Computed values

crystal	symmetry	case	functional	result
ordered Ta0.5Nb0.5MoS4	Pmm2	-	OFR2	electronic density of states near the Fermi level (within about 0.4 eV) 0.366 states/eV per atom
CaCoTeO6	P312	-	WC	electronic density of states near the Fermi level (within about 0.4 eV) 0.431 states/eV per atom; spin polarisation in the vicinity of the Fermi level -70.22 %; maximum site-projected spin moment 0.660 Bohr magnetons
ThOI2	R3m	-	TASK	electron band mass 0.85 m₀
Pt13Ag3	P-6m2	Ni substitutional on Pt (next to 2 Ag and 10 Pt), 1 out of 26	PBEsol	cell length a 5.528 Å; c lattice constant 9.173 Å; average of the 12 shortest interatomic distances from the doping site 2.754 Å; atomic volume change ΔΩ/Ω_0 -0.744 %